a PbSnS2(110) slab (Pmc21) (8.9 Å film) was studied in PBE, where its ionization energy equals 4.81 eV.
Within PET-OMAD-S (machine-learned potential), a Ga3Al2AsSb4(010) slab (Cm) (4.3 Å film) is found to have a surface energy of 0.50 J/m2.
Within PBEsol, ordered Ga0.5Al0.5 (Cm) is found to have a density of states within about 0.2 eV of the Fermi level of 0.391 states/eV per atom.
Within PBE, a MnFeNi(110) slab (I4mm) (3.5 Å film) (remark: not the ground state) is found to have a density of states within about 0.2 eV of the Fermi level of 1.056 states/eV per atom, a spin polarisation near the Fermi level of -54.19 % and a largest spin moment on one atom of 3.603 μB.
a CaZnBiF(100) slab (P4/nmm) (6.3 Å film) was studied in PET-MAD-S 1.6 (machine-learned potential), where its surface energy equals 0.47 J/m2.
Within PBEsol, an In-on-Si substitution (10-fold site) in CoNiSi4 (R-3m) (1 in 16) is found to have a density of states within about 0.4 eV of the Fermi level of 0.247 states/eV per atom.
Within PBEsol, the (110) surface of zinc-blende CdTe (F-43m) (9.2 Å film) is found to have an electron affinity of 3.83 eV. Measurements on CdTe (cubic, F-43m) find an electron affinity of 4.28 eV.
A neutral vacancy on the Sn sublattice (site 2 of 2) in a sheet of Sn3PbO4 (32-atom cell) was studied in r²SCAN+rVV10 (remark: doubtful), where its electron affinity equals 4.39 eV.
a rock-salt LiCl(001) slab (10.2 Å film) was studied in HSE06@PBE, where its ionization energy equals 8.04 eV.
Within PBEsol, neutral interstitial B in B4NP3 (Pmm2) (32-atom cell, from the pure elements) (remark: doubtful: it includes the strain energy of another functional's geometry) is found to have a formation energy of 0.95 eV.
LaGa2 (P6/mmm) was studied in LDA, where its computed band gap equals 0.00 eV. In the lab, it shows a band gap of 0 eV (a metal, no gap).
Within PBEsol, a Ga-on-Ge substitution (site 4 of 5) in ordered Si0.125Ge0.875 (Amm2) (1 in 28) is found to have a substitution energy of 0.12 eV.
a LiGaS2(110) slab (I-42d) (8.0 Å film) was studied in SevenNet-0 (machine-learned potential), where its surface energy equals 0.45 J/m2.
Within HSE06, an In2AlP2Sb(010) slab (Imm2) (6.4 Å film) is found to have an ionization energy of 4.96 eV.
TaZrCu (I4mm) was studied in r²SCAN+SOC, where its density of states within about 0.2 eV of the Fermi level equals 0.845 states/eV per atom.
A sheet of WMo2S6 (Cm) (1 layer) was studied in r²SCAN+D3(BJ), where its computed band gap equals 1.72 eV.
a zinc-blende CdSe(110) slab (8.6 Å film) was studied in PBE, where its electron affinity equals 4.39 eV. In the lab, CdSe (wurtzite, P63mc) shows an electron affinity of 4.95 eV (300 K).
The (001) surface of LiAlO2 (P41212) (9.4 Å film) was studied in HSE06@PBE, where its computed band gap equals 5.47 eV.
Within PBE, an ordered Ta0.5Nb0.5Tc(110) slab (Fm-3m) (4.5 Å film) is found to have a surface energy of 2.64 J/m2.
Ge6S3Se2Te (P3m1) was studied in AM05 (remark: doubtful: it includes the strain energy of another functional's geometry), where its formation energy equals -0.18 eV/atom.
Within PBEsol, a Nb-on-Mo substitution (3-fold site) in Hf2Mo2C3 (R3m) (1 in 8) is found to have a substitution energy of -0.45 eV.
The (0001) surface of ilmenite-type ZnSnO3 (R-3) (14.3 Å film) was studied in PBE+D3(BJ), where its ionization energy equals 7.04 eV.
GeCSi6 (Cm) was studied in r2SCAN, where its volume equals 17.6 Å³/atom.
Within PBEsol+D3(BJ), Sn4S6TeSe (R3m) (remark: doubtful: the gap is so narrow that the bands may be inverted) is found to have a hole mass (harmonic mean over directions) of 0.827 m_e.
Sn substituting for In in InGa3As4 (Amm2) (1 in 4) was studied in r2SCAN, where its lattice constant a equals 4.097 Å, its lattice constant b equals 8.227 Å, its lattice constant c equals 11.60 Å, its mean distance from the doped site to its 4 nearest neighbours equals 2.612 Å and its change in volume per atom equals 1.098 %.
CsKZnS2O6 (R3m) was studied in PBE, where its formation energy equals -1.48 eV/atom.
Mo3ReS6Se2 (Cm) was studied in LDA, where its density of states within about 0.4 eV of the Fermi level equals 0.231 states/eV per atom.
Within r²SCAN+rVV10, Cd6SSe5 (P3m1) is found to have a computed widest gap near the Fermi level of 1.097 eV and a computed gap between filled and empty levels of 1.097 eV.
Within HSE06@PBE, ordered ZnSe0.75S0.25 (Cm) is found to have a computed band gap of 2.53 eV.
Within LDA, a neutral Cu interstitial in zinc-blende MgTe (32-atom cell) (remark: doubtful: the moment doesn't fit the electron count, so bands are partly filled on this k-mesh) is found to have a net spin moment of the cell of 0.623 μB and a largest spin moment on one atom of 0.092 μB.
Within vdW-DF, ordered Ga0.8Al0.2As (Cm) is found to have a mean electron effective mass of 0.03 m_e.
Within LDA, a CaCuP(11-20) slab (P63/mmc) (8.0 Å film) is found to have an electron affinity of 3.20 eV.